* Mo6PtCu (Pm-3): vdW-DF-C09 computed band gap 0.0 eV
* Zr2C (P-31m): r²SCAN-L (remark: doubtful: it includes the strain energy of another functional's geometry) formation energy -0.6 eV atom⁻¹
* Y3Pt2Ga (P4/mmm): HSE06 (remark: without LO-TO splitting) highest-frequency Γ mode without LO–TO splitting 199 cm⁻¹
* ordered Mg0.875Zn0.125 (P-6m2): r2SCAN phonon-induced electrical resistivity parallel to the basal plane at 300 K 8.402 μΩ·cm, c-axis resistivity due to electron-phonon scattering at 300 K 7.329 μΩ·cm, e-ph coupling constant 0.298, electronic MFP λ_e (T = 300 K) 16.82 nm
* ordered Hf0.5Zr0.5Cu (P4mm): WC formation energy -0.2 eV atom⁻¹
* ScSbS2 (C2/c): r2SCAN mean density of states in a window of roughly ±0.2 eV centred on E_F 0.144 states/eV per atom
* Al4NSb3 (I-42m): HSE06 mean atomic volume 23 Å^3/atom
* hexagonal Ga2S3 (P61), -1% biaxial strain in the (0001) plane: r2SCAN strain-induced change in total energy 1.074 meV per atom, direction-averaged in-plane stress σ_ip (positive for tension) -0.809 GPa